DFT results

Within RPBE//rev-vdW-DF2, breakdown of RhCl(CO) already adsorbed on rhodium (100) into RhCl* and CO* is found to have an activation energy from the adsorbed reactant of 0.41 eV.
the reaction (CH3)2NNH2* → CH3N(CH2)NH2* + H* on Mo(110) precovered with 4.5 N(CH3)2 per nm² (1.12 nm² cell) was studied in optB88-vdW//rev-vdW-DF2 (remark: the same calculation in rev-vdW-DF2 missed its lab check on clean surfaces' barriers; the layer rearranges into a higher form than its reference, and a lower one may exist; the barrier may be too high, as the path starts above the reactants' lowest state), where its activation energy from the adsorbed reactant equals 0.99 eV.
the decomposition of *IrH(CO)4 to *IrH(CO)3 and *CO on NH-modified Ir(111) (NH coverage 5.8 nm⁻²) (1.03 nm² cell) was studied in rev-vdW-DF2 (remark: this method missed its lab check on clean surfaces' barriers; the layer rearranges into a higher form than its reference, and a lower one may exist; an adsorbed state may be short-lived; an earlier saddle may be higher), where its activation energy from the adsorbed reactant equals 0.10 eV.
Within RPBE//rev-vdW-DF2, the reaction N2O* → NO* + N* on Ru(0001) precovered with 2.0 CH2CHCHCH2 per nm² (1.02 nm² cell) is found to have an activation energy from the adsorbed reactant of 0.11 eV, a reverse activation energy relative to the separately adsorbed products of 2.12 eV and a transition-state energy relative to the gas-phase reactant of -0.25 eV.